Simulation summary

Task: estimate the PBE result for CsRbLi4Cl6 (C2/m) (+0.5% biaxial strain in the (001) plane).
Answer: volume per atom 25 Å3/atom

Q: What does HSE06+D3(BJ)-ATM give for AgBiNb₂O₇ (No. 119) (at p = 2.5 GPa)?
A: The theoretical E_gap is 2.4 eV.